Calculations on an In atom (bonded to 6 O; 3.99 Å from the defect) at an O vacancy with one H 3.3 Å away (charge -1; as H on metal; the missing O was bonded to 2 In and 2 Zn; the metals nearest to the vacant site are In at 1.6 Å, Zn at 1.8 Å, Zn at 2.0 Å, Zn at 2.3 Å and Zn at 3.6 Å) in amorphous In-Ga-Zn oxide (In:Ga:Zn = 5:1:6) with r2SCAN (remark: not checked against measurements; a learned potential made the glass; it may ionize in a larger cell; metals trap two of the electrons, and in HSE06 such forms are almost never as stable as charge +1; without the cell's charged background, about 0.2 eV higher per unit of positive charge; with the core hole its sign may differ) yield an In 1s XPS binding energy shift (initial-state approximation) referenced to the mean of all In sites in the defect-free film of -0.14 eV and an initial-state ΔBE(In 1s) vs. the same atom without the defect of -0.12 eV. Calculations on an In atom (bonded to 6 O; to 5 O without the defect; 2.86 Å from the defect) at an O vacancy holding two H (charge +2; as one H on metal and a hydroxyl; the missing O was bonded to 4 In; nearest metals In at 1.9 Å, In at 2.4 Å, In at 2.5 Å, In at 2.9 Å and Zn at 3.5 Å) in amorphous In-Zn oxide (In:Zn = 2:1) with r2SCAN (remark: not checked against measurements; a learned potential made the glass; without the cell's charged background, about 0.2 eV higher per unit of positive charge; with the core hole its sign may differ) yield an In 1s XPS binding energy shift (initial-state approximation) referenced to the mean of all In sites in the defect-free film of 0.44 eV and an initial-state ΔBE(In 1s) vs. the same atom without the defect of 0.47 eV. Calculations on an In atom (bonded to 6 O; 3.28 Å from the defect) at an O vacancy holding two H (charge +2; as one H on metal and a hydroxyl; the missing O was bonded to 2 In and 2 Ga; nearest metals Ga at 1.7 Å, In at 2.3 Å, In at 2.4 Å, Ga at 2.6 Å and In at 3.5 Å) in amorphous InGaZnO_x (In/Ga/Zn molar ratio 3/2/1) with r2SCAN (remark: not checked against measurements; a learned potential made the glass; without the cell's charged background, about 0.2 eV higher per unit of positive charge; with the core hole its sign may differ) yield an In 1s XPS binding energy shift (initial-state approximation) referenced to the mean of all In sites in the defect-free film of -0.33 eV and an initial-state ΔBE(In 1s) vs. the same atom without the defect of 0.49 eV. With r2SCAN, we obtain for an In atom (with a share of the trapped electrons; neighbours O at 2.21, 2.25, 2.26 and 2.28 Å; nearest metal In at 2.83 Å; 1.59 Å from the defect) at an O vacancy with one H 3.5 Å away (charge -1; as H on metal; the missing O was bonded to 3 In and 1 Ga; the metals nearest to the vacant site are In at 1.6 Å, In at 1.8 Å, In at 2.2 Å, Zn at 3.5 Å and Ga at 3.6 Å) in amorphous InGaZnO4 (remark: not checked against measurements; a learned potential made the glass; metals trap two of the electrons, and in HSE06 such forms are almost never as stable as charge +1; without the cell's charged background, about 0.2 eV higher per unit of positive charge; with the core hole its sign may differ) an In 1s XPS binding energy shift (initial-state approximation) referenced to the mean of all In sites in the defect-free film of 0.49 eV and an initial-state ΔBE(In 1s) vs. the same atom without the defect of 0.52 eV. Calculations on an In atom (neighbours O at 2.07, 2.14, 2.19, 2.25, 2.29, 2.37 and 2.55 Å; nearest metal In at 3.02 Å) in amorphous InGaZnO_x (In/Ga/Zn molar ratio 4/1/1) (quenched structure 7, no defects) with r2SCAN (remark: not checked against measurements; a learned potential made the glass) yield an In 1s XPS binding energy shift (initial-state approximation) referenced to the mean of all In sites in the defect-free film of -0.11 eV. Calculations on an In atom (bonded to 6 O; 3.43 Å from the defect) at interstitial H (charge +1; as a hydroxyl; nearest metals Ga at 2.4 Å, In at 2.6 Å, In at 2.7 Å, In at 2.8 Å and In at 3.1 Å) in a-InGaO (In:Ga = 3:1) with r2SCAN (remark: not checked against measurements; a learned potential made the glass; without the cell's charged background, about 0.2 eV higher per unit of positive charge; with the core hole its sign may differ) yield an In 1s XPS binding energy shift (initial-state approximation) referenced to the mean of all In sites in the defect-free film of -0.13 eV and an initial-state ΔBE(In 1s) vs. the same atom without the defect of 0.16 eV. Calculations on an In atom (neighbours O at 2.03, 2.07, 2.08 and 2.11 Å; nearest metal Ga at 3.32 Å; 2.54 Å from the defect) at interstitial H (charge +1; as a hydroxyl; nearest metals In at 2.5 Å, In at 2.5 Å, In at 2.7 Å, Zn at 3.0 Å and In at 3.3 Å) in amorphous InGaZnO_x (In/Ga/Zn molar ratio 2/1/2) with r2SCAN (remark: not checked against measurements; a learned potential made the glass; without the cell's charged background, about 0.2 eV higher per unit of positive charge; with the core hole its sign may differ) yield an In 1s XPS binding energy shift (initial-state approximation) referenced to the mean of all In sites in the defect-free film of 0.55 eV and an initial-state ΔBE(In 1s) vs. the same atom without the defect of 0.41 eV. With r2SCAN, we obtain for an In atom (with a share of the trapped electrons; neighbours O at 2.16, 2.30, 2.44, 2.47 and 2.56 Å; nearest metal Zn at 2.69 Å; 1.86 Å from the defect) at an O vacancy holding one H (charge -1; as H on metal; the missing O was bonded to 1 In and 2 Zn; nearest metals Zn at 1.8 Å, In at 1.9 Å, Zn at 1.9 Å, In at 3.1 Å and Ga at 3.5 Å) in amorphous In-Ga-Zn oxide (In:Ga:Zn = 3:1:2) (remark: not checked against measurements; a learned potential made the glass; it may ionize in a larger cell; metals trap two of the electrons, and in HSE06 such forms are almost never as stable as charge +1; without the cell's charged background, about 0.2 eV higher per unit of positive charge; with the core hole its sign may differ) an In 1s XPS binding energy shift (initial-state approximation) referenced to the mean of all In sites in the defect-free film of 0.23 eV and an initial-state ΔBE(In 1s) vs. the same atom without the defect of 0.32 eV. With r2SCAN, we obtain for an In atom (with a share of the trapped electrons; neighbours O at 2.09, 2.22, 2.25, 2.37 and 2.40 Å; nearest metal In at 2.89 Å; 3.95 Å from the defect) at interstitial H (charge -1; as a hydroxyl; nearest metals In at 2.5 Å, In at 2.5 Å, In at 2.6 Å, In at 2.9 Å and In at 2.9 Å) in a-InZnO (In:Zn = 5:1) (remark: not checked against measurements; a learned potential made the glass; the structure isn't a minimum in HSE06; it may ionize in a larger cell; metals trap two of the electrons, and in HSE06 such forms are almost never as stable as charge +1; includes a lasting rearrangement of the glass; without the cell's charged background, about 0.2 eV higher per unit of positive charge; with the core hole its sign may differ) an In 1s XPS binding energy shift (initial-state approximation) referenced to the mean of all In sites in the defect-free film of 0.43 eV and an initial-state ΔBE(In 1s) vs. the same atom without the defect of 0.28 eV. With r2SCAN, we obtain for an In atom (bonded to 6 O; to 5 O without the defect; 3.85 Å from the defect) at interstitial H (charge +1; as a hydroxyl; nearest metals In at 2.3 Å, In at 2.6 Å, In at 2.7 Å, In at 2.9 Å and In at 3.3 Å) in amorphous InGaZnO_x (In/Ga/Zn molar ratio 3/1/1) (remark: not checked against measurements; a learned potential made the glass; includes a lasting rearrangement of the glass; without the cell's charged background, about 0.2 eV higher per unit of positive charge; with the core hole its sign may differ) an In 1s XPS binding energy shift (initial-state approximation) referenced to the mean of all In sites in the defect-free film of -0.12 eV and an initial-state ΔBE(In 1s) vs. the same atom without the defect of -0.05 eV. With r2SCAN, we obtain for an In atom (neighbours O at 2.06, 2.10, 2.16 and 2.21 Å; H at 1.80 Å; nearest metal Ga at 3.14 Å; 1.8 Å from the defect) at an O vacancy holding two H (charge 0; as two H on metals; the missing O was bonded to 3 In and 1 Ga; nearest metals In at 1.9 Å, In at 2.1 Å, Ga at 2.4 Å, In at 2.5 Å and In at 3.9 Å) in a-InGaO (In:Ga = 1:1) (remark: not checked against measurements; a learned potential made the glass; with the core hole its sign may differ) an In 1s XPS binding energy shift (initial-state approximation) referenced to the mean of all In sites in the defect-free film of 0.01 eV and an initial-state ΔBE(In 1s) vs. the same atom without the defect of -0.17 eV. With r2SCAN, we obtain for an In atom (bonded to 6 O; to 5 O without the defect; 3.84 Å from the defect) at an O vacancy holding two H (charge +2; as one H on metal and a hydroxyl; the missing O was bonded to 2 In and 2 Zn; nearest metals In at 2.1 Å, In at 2.2 Å, Zn at 2.6 Å, Zn at 3.1 Å and Zn at 3.2 Å) in amorphous InGaZnO_x (In/Ga/Zn molar ratio 2/1/3) (remark: not checked against measurements; a learned potential made the glass; without the cell's charged background, about 0.2 eV higher per unit of positive charge; with the core hole its sign may differ) an In 1s XPS binding energy shift (initial-state approximation) referenced to the mean of all In sites in the defect-free film of 0.32 eV and an initial-state ΔBE(In 1s) vs. the same atom without the defect of 0.38 eV. With r2SCAN, we obtain for an In atom (bonded to 5 O; to 6 O without the defect; 2.12 Å from the defect) at an O vacancy (charge 0; the missing O was bonded to 4 In; nearest metals In at 2.0 Å, In at 2.1 Å, In at 2.3 Å, In at 2.8 Å and In at 3.4 Å) in amorphous In2O3 (remark: not checked against measurements; a learned potential made the glass; the structure isn't a minimum in HSE06; it may ionize in a larger cell; with the core hole its sign may differ) an In 1s XPS binding energy shift (initial-state approximation) referenced to the mean of all In sites in the defect-free film of 0.66 eV and an initial-state ΔBE(In 1s) vs. the same atom without the defect of 0.65 eV. Calculations on an In atom (bonded to 5 O; to 4 O without the defect; 2.12 Å from the defect) at an O vacancy (charge +2; the missing O was bonded to 1 In and 2 Ga; nearest metals Ga at 2.1 Å, In at 2.1 Å, Ga at 2.6 Å, Ga at 3.0 Å and In at 3.5 Å) in amorphous InGaZnO_x (In/Ga/Zn molar ratio 1/4/1) with r2SCAN (remark: not checked against measurements; a learned potential made the glass; without the cell's charged background, about 0.2 eV higher per unit of positive charge; with the core hole its sign may differ) yield an In 1s XPS binding energy shift (initial-state approximation) referenced to the mean of all In sites in the defect-free film of 0.03 eV and an initial-state ΔBE(In 1s) vs. the same atom without the defect of -0.12 eV. Calculations on an In atom (with a share of the trapped electrons; neighbours O at 2.15, 2.22, 2.23 and 2.55 Å; nearest metal In at 3.05 Å; 1.82 Å from the defect) at an O vacancy with one H 4.3 Å away (charge -1; as H on metal; the missing O was bonded to 2 In and 1 Ga; the metals nearest to the vacant site are In at 1.8 Å, In at 2.0 Å, In at 2.2 Å, In at 2.3 Å and In at 3.8 Å) in a-InGaO (In:Ga = 2:1) with r2SCAN (remark: not checked against measurements; a learned potential made the glass; it may ionize in a larger cell; metals trap two of the electrons, and in HSE06 such forms are almost never as stable as charge +1; without the cell's charged background, about 0.2 eV higher per unit of positive charge; with the core hole its sign may differ) yield an In 1s XPS binding energy shift (initial-state approximation) referenced to the mean of all In sites in the defect-free film of 0.65 eV and an initial-state ΔBE(In 1s) vs. the same atom without the defect of 0.14 eV. Calculations on an In atom (bonded to 5 O; 3.10 Å from the defect) at interstitial H (charge -1; as H on metal; nearest metals In at 1.7 Å, Zn at 2.2 Å, Ga at 3.0 Å, In at 3.1 Å and In at 3.5 Å) in amorphous InGaZnO_x (In/Ga/Zn molar ratio 10/1/1) with r2SCAN (remark: not checked against measurements; a learned potential made the glass; usually not the lowest form at this charge; includes a lasting rearrangement of the glass; without the cell's charged background, about 0.2 eV higher per unit of positive charge; with the core hole its sign may differ) yield an In 1s XPS binding energy shift (initial-state approximation) referenced to the mean of all In sites in the defect-free film of -0.54 eV and an initial-state ΔBE(In 1s) vs. the same atom without the defect of 0.00 eV.